Compound, Space group, Case, Theory, Remark, Result
ordered Rb₀.₂K₀.₈F, -, "(110)-oriented slab, ≈11-Å-thick layer, film plane {321} in the underlying cubic frame, outermost K exchanged for Tl", LDA, -, E_vac − E_CBM 1.76 eV
F₆NiSr, R3̄m, "(112̄0) surface plane, 10.7 Å thick layer", HSE06, -, calculated electronic band gap 3.76 eV
Cd₂Mg₃Te₆Zn, P4̄m2, "neutral Cd monovacancy, 48-atom host supercell, chemical potentials taken from the elemental phases", SCAN+rVV10, doubtful: it includes the strain energy of another functional's geometry, E_f 3.00 eV
CrNi₃Pt, C2/m, "(100) surface plane, 6.3 Å thick layer", r2SCAN, -, calculated electronic band gap 0.00 eV
CoMnP₆, C2/m, -, r2SCAN, -, density of states within about 0.4 eV of the Fermi energy 0.271 states/eV per atom; spin polarization near the Fermi level -90.21 %; largest atomic spin magnetic moment 2.167 Bohr magnetons
FOV, P4₁2₁2, "(001) surface plane, 12.1 Å thick layer", r2SCAN+D3(BJ), -, specific surface energy 1.70 J/m²
Al₄Co₄Rh₂Ru₂Ta₃Ti, Fmm2, -, PET-OMat-S (machine-learned potential), -, volume per atom 14.0 A^3/atom
GaOSc₃, P6₃/mmc, "neutral Ga monovacancy, 30-atom host supercell, chemical potentials taken from the elemental phases", optB88-vdW, doubtful: it includes the strain energy of another functional's geometry, E_f 4.00 eV
CoAu2AgIn, P3m1, "(11-20) surface, 4.3 Å film", PBEsol, "doubtful: the cells may differ in a second way, such as a distortion that only some of them made, so their differences needn't come from the stated change", work function φ 4.42 eV
Cu₂NbNi₂Pt, Imm2, -, PBEsol, -, ΔEf -0.28 eV atom⁻¹
C₅Hf₅NTi, P2/m, "neutral H interstitial defect, 24-atom host supercell, chemical potentials taken from the elemental phases", MACE-MPA-0 (machine-learned potential), -, E_f 0.76 eV
GeSb₂Te₄, R3m, "vanadium dopant on a Sb site (site 2 of 2), on 1 of 8 sublattice sites", LDA, -, largest atomic spin magnetic moment 2.054 Bohr magnetons
Ga₂O₇Si₂, P2₁/c, "(010) surface plane, 9.4 Å thick layer", r2SCAN+D3(BJ), -, E_vac − E_CBM 4.69 eV
VCoNi2Si5, Imm2, "(010) surface, 3.8 Å film", r2SCAN, -, specific surface energy 1.80 J/m²
AgAl₃Cu₄, Pmma, "neutral Ag-on-Al antisite (site 1 of 3), 32-site supercell", r2SCAN+SOC, -, density of states within about 0.4 eV of the Fermi energy 0.225 states/eV per atom
C₅Ti₈, R3̄m, "Al dopant on a Ti site (3-fold site), on 1 of 16 sublattice sites", PBEsol, -, substitution energy E_sub 0.99 eV
CuZn3Ga, Cmcm, "(010) surface, 5.7 Å film", LDA, doubtful, density of states within about 0.2 eV of the Fermi energy 0.243 states/eV per atom
B₂HgO₆Sn, R3̄, "neutral O monovacancy, 40-site supercell", DD-RSH-CAM, -, calculated widest DOS gap near the Fermi level EF 3.891 eV; calculated occupied-unoccupied gap 3.891 eV
BaN₄WZr, P2₁/m, -, HSE06, -, ΔEf -0.97 eV atom⁻¹
WPtAl, I-4m2, "Ge substituting for Al (next to 6 Pt and 6 W), 1 in 8", r2SCAN, -, substitution energy E_sub 1.06 eV
LaNi₄Pd₈, I4/mmm, "neutral Ni monovacancy, 26-site supercell", r2SCAN, -, density of states within about 0.4 eV of the Fermi energy 0.825 states/eV per atom; spin polarization near the Fermi level -55.85 %; net μ_spin per cell 8.886 Bohr magnetons; largest atomic spin magnetic moment 1.040 Bohr magnetons
inverse Heusler CoGeMn₂, F4̄3m, "(110) surface plane, 8.0 Å thick layer", LDA, doubtful, density of states within about 0.2 eV of the Fermi energy 0.959 states/eV per atom; largest atomic spin magnetic moment 2.823 Bohr magnetons
IrPtGe4, I41/amd, -, PET-OMAD-S (machine-learned potential), without LO-TO splitting, highest optical phonon frequency at Γ 226 1/cm
BrInO₄Sb₂, P4/mmm, "neutral O monovacancy, 32-atom host supercell, chemical potentials taken from the elemental phases", r2SCAN+rVV10, -, E_f 4.49 eV